formula  symmetry  theory  avg. Bader vol. (Zr) [Å3]  avg. Bader vol. (Rh) [Å3]  avg. Bader vol. (Ir) [Å3]  avg. Bader vol. (Zn) [Å3]
Zr3Rh2IrZn3  P-62m, hexagonal  DFT-r2SCAN  14.0  22.3  22.2  14.3